Calculated properties

Compound & Symmetry & System & Method & Remark & Result \\
\hline
GeSiN2O & P21 & - & PBEsol & doubtful & longest O–X distance (X = first-shell neighbor) 1.779 Å \\
monoclinic Cd$_3$In$_2$GeO$_8$ & Cm, No. 8 & -1% biaxial strain in the (001) plane & PBEsol & - & longest O–X distance (X = first-shell neighbor) 2.266 Å; lattice strain perpendicular to the (001) planes 1.593 % \\
KLaHf2O6 & Amm2 & at 2 GPa & PBEsol & - & longest O–X distance (X = first-shell neighbor) 2.076 Å; ΔV/V -1.217 % \\
monoclinic CaSn$_2$CdO$_4$ & Pm, No. 6 & at 3 GPa & LDA & - & longest O–X distance (X = first-shell neighbor) 2.797 Å; ΔV/V -4.926 % \\
orthorhombic iron oxyfluoride (FeOF) & Pmn2$_1$, No. 31 & - & r²SCAN & - & longest O–X distance (X = first-shell neighbor) 1.908 Å \\
Pb2ZrTiO6 & Pmm2 & -2.25% biaxial strain in the (001) plane & PBEsol & - & longest O–X distance (X = first-shell neighbor) 2.079 Å; lattice strain perpendicular to the (001) planes 4.916 % \\
sinoite (disilicon dinitride oxide) & - & +1% biaxial strain in the (001) plane & PBEsol & - & longest O–X distance (X = first-shell neighbor) 1.639 Å; lattice strain perpendicular to the (001) planes -0.309 % \\
Sr₂HfRuO₆ & C2/m & -0.5% biaxial strain in the (100) plane & PBEsol & - & longest O–X distance (X = first-shell neighbor) 2.050 Å; lattice strain perpendicular to the (100) planes 0.254 % \\
orthorhombic tungsten pentoxide (W$_2$O$_5$) & Cmmm, No. 65 & +1% biaxial strain in the (001) plane & rev-vdW-DF2 & - & longest O–X distance (X = first-shell neighbor) 2.192 Å; lattice strain perpendicular to the (001) planes -0.065 % \\
orthorhombic InAlO$_3$ & Imma, No. 74 & -1% biaxial strain in the (010) plane & PBE & - & longest O–X distance (X = first-shell neighbor) 2.059 Å; lattice strain perpendicular to the (010) planes 0.839 % \\
orthorhombic HfSnO$_4$ & Cmmm, No. 65 & - & PBEsol & - & longest O–X distance (X = first-shell neighbor) 2.080 Å \\
monoclinic aluminum niobate & C2/m, No. 12 & -1% uniaxial strain along [001] & PBEsol & - & longest O–X distance (X = first-shell neighbor) 2.175 Å; avg. transverse strain ε$_T$ 0.299 % \\
monoclinic Ge$_4$N$_4$OS & Cm, No. 8 & +1% uniaxial strain along [010] & LDA & - & longest O–X distance (X = first-shell neighbor) 1.761 Å; avg. transverse strain ε$_T$ -0.196 % \\
monoclinic niobium(V) oxide (Nb$_2$O$_5$) & P2/m, No. 10 & -3% uniaxial strain along [010] & r²SCAN & - & longest O–X distance (X = first-shell neighbor) 2.205 Å; avg. transverse strain ε$_T$ 0.633 % \\
monoclinic SnHfSiO$_6$ & P2, No. 3 & -1.5% uniaxial strain along [010] & LDA & - & longest O–X distance (X = first-shell neighbor) 1.917 Å; avg. transverse strain ε$_T$ 0.682 % \\
TaNb2VO10 & Pm & at 8 GPa & PBEsol & - & longest O–X distance (X = first-shell neighbor) 2.161 Å; ΔV/V -4.167 % \\
orthorhombic vanadium(V) oxide (V$_2$O$_5$) & Pmmn, No. 59 & +2% uniaxial strain along [100] & LDA & - & longest O–X distance (X = first-shell neighbor) 1.995 Å; avg. transverse strain ε$_T$ -0.710 % \\
monoclinic TaNbO$_5$ & P2/m, No. 10 & -1.5% biaxial strain in the (001) plane & PBEsol & - & longest O–X distance (X = first-shell neighbor) 2.110 Å; lattice strain perpendicular to the (001) planes 1.874 % \\
monoclinic silica (SiO$_2$) & Cc, No. 9 & at 4 GPa & PBEsol & - & longest O–X distance (X = first-shell neighbor) 1.629 Å; ΔV/V -15.35 % \\
monoclinic Y$_2$GeSiO$_7$ & Cm, No. 8 & +2% biaxial strain in the (001) plane & PBEsol & - & longest O–X distance (X = first-shell neighbor) 1.762 Å; lattice strain perpendicular to the (001) planes -2.352 % \\
orthorhombic lanthanum scandate & - & +3% uniaxial strain along [100] & PBEsol & - & longest O–X distance (X = first-shell neighbor) 2.507 Å; avg. transverse strain ε$_T$ -0.859 % \\
orthorhombic Si$_3$GeO$_8$ & Pmmm, No. 47 & +1.5% uniaxial strain along [100] & r²SCAN & - & longest O–X distance (X = first-shell neighbor) 1.877 Å; avg. transverse strain ε$_T$ -0.450 % \\
monoclinic TiHf$_2$NbO$_8$ & P2, No. 3 & +0.75% uniaxial strain along [010] & PBEsol & - & longest O–X distance (X = first-shell neighbor) 2.097 Å; avg. transverse strain ε$_T$ -0.332 % \\
orthorhombic KCoO$_2$ & Cmme, No. 67 & +1% biaxial strain in the (001) plane & LDA & - & longest O–X distance (X = first-shell neighbor) 1.983 Å; lattice strain perpendicular to the (001) planes -0.836 % \\
orthorhombic KLaHfTiO$_6$ & Pmm2, No. 25 & -1.2% biaxial strain in the (100) plane & PBEsol & - & longest O–X distance (X = first-shell neighbor) 2.095 Å; lattice strain perpendicular to the (100) planes 0.694 % \\
RuW2NbO8 & Cmmm & +1.5% uniaxial strain along [001] & PBEsol & - & longest O–X distance (X = first-shell neighbor) 2.080 Å; avg. transverse strain ε$_T$ -0.448 % \\
monoclinic Cu$_2$GaAlO$_4$ & P2/m, No. 10 & at 7.5 GPa & PBE & - & longest O–X distance (X = first-shell neighbor) 1.994 Å; ΔV/V -4.429 % \\
orthorhombic BiSbO$_2$Te$_2$ & Cmmm, No. 65 & at 1.5 GPa & PBE & - & longest O–X distance (X = first-shell neighbor) 2.290 Å; ΔV/V -2.261 % \\
orthorhombic SiGeO$_4$ & Cmmm, No. 65 & - & PBE & - & longest O–X distance (X = first-shell neighbor) 1.955 Å \\
orthorhombic copper gallium oxide (CuGaO$_2$) & Cmc2$_1$, No. 36 & +0.75% biaxial strain in the (001) plane & rev-vdW-DF2 & - & longest O–X distance (X = first-shell neighbor) 2.174 Å; lattice strain perpendicular to the (001) planes -1.269 % \\
orthorhombic Ca$_2$Mg$_2$OF$_6$ & Pmmn, No. 59 & -1% biaxial strain in the (001) plane & PBEsol & - & longest O–X distance (X = first-shell neighbor) 2.224 Å; lattice strain perpendicular to the (001) planes 0.691 % \\
monoclinic TiRuO$_4$ & P2$_1$/c, No. 14 & +2% biaxial strain in the (010) plane & PBE & - & longest O–X distance (X = first-shell neighbor) 2.101 Å; lattice strain perpendicular to the (010) planes -1.809 % \\